Calculated properties

| formula | symmetry | functional | average electron effective mass [m_e] |
|---|---|---|---|
| monoclinic In2 O6 Pb1 Rb2 | C2/m | r2SCAN | 0.39 |
| trigonal O9 Sr4 V2 | P-3c1 | r2SCAN | 14.00 |
| orthorhombic Ga3 Na8 P6 Rb1 | Pnma | r2SCAN | 1.40 |
| triclinic C<sub>12</sub>H<sub>10</sub>N<sub>2</sub>S<sub>2</sub>Sn | P-1 | r2SCAN+rVV10 | 5.30 |
| orthorhombic Mo1 O6 W1 | Amm2 | r2SCAN | 0.54 |
| CsLa2Ag3S5 | Cmcm | r2SCAN+rVV10 | 0.34 |
| AgCu2MgO2(SeO4)2 | P1 | r2SCAN | 2.90 |
| monoclinic O3 W1 | P2<sub>1</sub>/c | r2SCAN | 0.44 |
| SrAgNiF6 | P21/c | r2SCAN+U | 5.20 |
| RbPaF6 | Cmme | r2SCAN+rVV10 | 8.60 |
| tetragonal Br7 Cs1 Na2 Pb2 | I4/mmm | r2SCAN+rVV10 | 0.33 |
| monoclinic Au1 Br1 Cs4 I2 | P2/m | r2SCAN+rVV10 | 0.81 |